Simulation summary

When BaBi2N2 (space group I4/mmm) is calculated with DFT-r2SCAN, the volume per atom is 22.5 Å^3/atom.
When trigonal SrBi2S6 (space group P-31m, #162) is calculated with DFT-PBEsol, the volume per atom is 27.3 Å^3/atom.
We ran rev-vdW-DF2 on trigonal AlBN2 (space group P3m1, #156) and found that its volume per atom is 12.4 Å^3/atom.
When tetragonal Sc2CrAg (space group P4/mmm, #123) is calculated with DFT-PBEsol, the volume per atom is 18.1 Å^3/atom.